[DFT-PBEsol] Mn_Si substitutional defect at the Σ3 (112)/[1-10] symmetric tilt GB in fluorite CoSi2, areal solute density 2.89 atoms/nm²: local magnetic moment on the Mn solute = 2.57 μB
[LC-ωPBE-D3(BJ)/SMD//B3LYP-D4] Si–O bond-breaking reaction of Si(OSiH3)F2-OSiH3 (SiO2 cluster model) in water with NH2OH as the O-nucleophile, plus 3 explicit H2O, etchant conc. 1 M, proceeding associatively (remark: this method missed its lab check): Gibbs energy of activation at 25 °C taken as the largest increase from the reactants or any preceding minimum = 45.1 kJ mol⁻¹
[rev-vdW-DF2] bare Al(111), band of the skeletal bend at C bonded to Mo and O (mixed with the skeletal bend at Mo bonded to three Al and five C; the highest in wavenumber of 4 such; 3 modes per cell) at the reacting site after the step Mo(CO)6 → Mo(CO)5* + CO*, 1.1 nm² cell (remark: such values missed their lab check in r2SCAN+rVV10; the product may have lower forms): intensity-weighted centroid of the harmonic frequencies = 580 cm-1
[HSE06 ΔSCF on r2SCAN geometries] HZO (space group Pc, No. 7), complex formed by nitrogen substituting for oxygen and tantalum substituting for hafnium, polar orthorhombic phase, Hf and Zr in alternate (001) planes, charge +2, on the O site with 2 Hf at 2.04 to 2.13 Å and 1 Zr at 2.17 Å, atom: Ta with 6 O at 1.97 to 2.10 Å and 1 N at 2.13 Å, part of the defect (remark: such values missed their lab check, which had only other elements; the frozen core may make Ta's shifts 10 to 20% too large): Ta 4f BE shift referenced to the tantalum-on-hafnium defect with charge +1 = -0.08 eV
[RPBE] O diffusion in bulk fcc Au (remark: the same calculation in r2SCAN missed its lab check): migration energy of the O interstitial = 0.51 eV
[one-shot HSE06 on r2SCAN+rVV10 orbitals and geometries] a free-standing (100) film of 6 cation layers cut from antipolar orthorhombic (Pbca) ZrO2, indexed on a 10.1 × 5.3 × 5.1 Å cell, with 1 H2O taken up on each face per 27 Å² cell (remark: the same calculation in r2SCAN+rVV10 missed its lab check; the bare film is only metastable): adsorption energy per H2O relative to the bare film (negative if favorable) = -1.656 eV
[a mean-field microkinetic model on RPBE//rev-vdW-DF2 (worse than guessing on published processes)] thermal ALD of Pt on Pt(111) from Pt(CH2CHCH2)2, then CH3CH(CH3)OH, doses: 10 Pa for 2 s then 100 Pa for 10 s, with 5 s purges (remark: this model missed its lab check; the precursor already loosens a ligand as it lands; the model has no sink for the precursor's carbon, so any that stays limits growth; no growth of Pt, with solid C favoured; that may be false, as this functional puts deposition too far uphill): net GPC (Pt, 100 °C) = 0.00 atoms/nm²
[ωB97M-V//ωB97X-D3(BJ)] the gas-phase dissociation Pt(OH)(Me-amd)⁻ (rearranged) → Pt(OH) + Me-amd⁻, Me-amd: N,N'-dimethylacetamidinato (remark: not checked against measurements): energy of dissociation at 0 K = 3.83 eV
[ωB97M-V//r2SCAN+rVV10] SiH2I2 on Si(110) terminated by one H atom per surface Si atom, molecular adsorbate, areal density 0.80 nm⁻² (remark: not checked against measurements): binding energy to the surface (negative if bound) = -0.47 eV
[DD-r2SCAN] zinc-blende SiGe (space group F-43m, No. 216), complex formed by carbon substituting for silicon and an interstitial hydrogen atom, ordered alloy, total magnetic moment 1 μB for q = 0 and 0 μB for q = -1, metastable configuration for q = -1 (remark: the same atoms are lower as another defect; such values missed their lab check): PL FWHM (0 K, hole capture, initial charge -1) = 0.14 eV
[rev-vdW-DF2] SiHCl2 adsorbed on Si-terminated TaSi2(10-12) precovered with 17.7 Ta per nm², slab area 1.53 × 10⁻¹⁴ cm² per cell (remark: an adsorbed state may be short-lived; the layer has a lower arrangement that the search missed): shortest interfacial Si–Ta bond, adsorbate Si to surface Ta = 2.59 Å, shortest interfacial H–Ta bond, adsorbate H to surface Ta = 1.92 Å, shortest interfacial Cl–Ta bond, adsorbate Cl to surface Ta = 2.45 Å, largest Cl-Si bond length inside the adsorbate = 2.44 Å, d(Si–H) in the adsorbate = 1.65 Å
[r2SCAN+rVV10] monoclinic HfO2(001) surface after amination, with 3.8 bridging NH2 per nm² and 3.8 bridging OH per nm², band of the antisymmetric N-H stretch of NH2 bonded to two Hf (2 modes per cell) at the reacting site before the step N-H* + MoO2Cl2 → N-MoO2Cl* + HCl, computational cell 1.1 nm² in area: average length of the stretching bonds = 1.014 Å, bond-parallel Cartesian force constant k_∥ between the two bonded atoms = 40.9 eV/Å²